Computed values

crystal; symmetry; case; functional; energy relative to the R3m ordering with 20% unlike pairs [meV/atom]
rhombohedral Al5N2PAs2; R3m; ordering with R3m symmetry, 30% of pairs unlike; MACE-MPA-0 (machine-learned potential); -7.085